Calculations on a (100)-oriented CdSb₂ surface (P2₁/c, monoclinic) with r2SCAN+rVV10 yield an E_surf of 0.34 J m-2.

With r²SCAN, we obtain for a (021)-oriented MnFeGe₂ surface (P2₁, monoclinic) an E_surf of 1.02 J m-2.

With r²SCAN, we obtain for the (001) surface of NaLaThRuAsO2Te (P4/nmm) an E_surf of 0.17 J m-2.

With r²SCAN, we obtain for the (10-1) surface of B4C (Cm) (remark: may be polar) an E_surf of 3.49 J m-2.

With r2SCAN+rVV10, we obtain for a (11-20)-oriented Ge₂SbTe₂ surface (R3m, rhombohedral) an E_surf of 0.54 J m-2.

Calculations on a (100)-oriented Cs₂PbTe₄ surface (Pnma, orthorhombic) with r2SCAN+rVV10 yield an E_surf of 0.23 J m-2.

With r²SCAN, we obtain for a (010)-oriented InGa₃N₄ surface (Pmn2₁, orthorhombic) an E_surf of 1.68 J m-2.

With r²SCAN, we obtain for a (11-2)-oriented RhSnSbO₆ surface (Pc, monoclinic) (remark: may be polar) an E_surf of 1.53 J m-2.

With r2SCAN+rVV10, we obtain for a (111)-oriented Au₃AsS₃ surface (P-43m, cubic) an E_surf of 0.36 J m-2.

With r2SCAN+rVV10, we obtain for the (111) surface of Ge3SiS8 (P-4) an E_surf of 0.63 J m-2.

With r2SCAN+rVV10, we obtain for a (411)-oriented In₄Bi₃ surface (I-43d, cubic) an E_surf of 0.52 J m-2.

With r2SCAN+rVV10, we obtain for a (001)-oriented AlSb₃O₆ surface (P2₁, monoclinic) an E_surf of 0.28 J m-2.

With r²SCAN, we obtain for the (110) surface of CoScTe (F-43m) (no spin) an E_surf of 1.26 J m-2.

With r2SCAN+rVV10, we obtain for a (11-23)-oriented KAl₃SnP₄ surface (P3m1, trigonal) (remark: may be polar) an E_surf of 0.96 J m-2.

With r²SCAN, we obtain for a (001)-oriented KPt₂Be₂ surface (I4/mmm, tetragonal) an E_surf of 0.40 J m-2.

Calculations on a (130)-oriented Ta₅W₄B₂ surface (Cmmm, orthorhombic) with r²SCAN yield an E_surf of 3.70 J m-2.

With r2SCAN+rVV10, we obtain for a (110)-oriented RbAlTe₂ surface (I4/mcm, tetragonal) (remark: may be polar) an E_surf of 0.86 J m-2.

With r2SCAN+rVV10, we obtain for a (100)-oriented Rb₂CdGeTe₄ surface (I-42m, tetragonal) an E_surf of 0.31 J m-2.

With r2SCAN+rVV10, we obtain for a (0001)-oriented ScInSb₂B₃N₃Te₆ surface (P3, trigonal) an E_surf of 0.14 J m-2.

Calculations on a (001)-oriented Ac₂MgO₄ surface (I4/mmm, tetragonal) with r²SCAN yield an E_surf of 1.01 J m-2.

Calculations on the (10-10) surface of Ag3Au3Ge10P12 (R3m) with r²SCAN (remark: may be polar) yield an E_surf of 0.84 J m-2.

Calculations on the (10-12) surface of LaGa2 (P6/mmm) with r²SCAN yield an E_surf of 1.25 J m-2.

Calculations on the (120) surface of SrWO4 (P21/c) with r²SCAN yield an E_surf of 0.46 J m-2.

Calculations on a (001)-oriented CaGeO₃ perovskite surface (Pnma, orthorhombic) with r²SCAN yield an E_surf of 1.33 J m-2.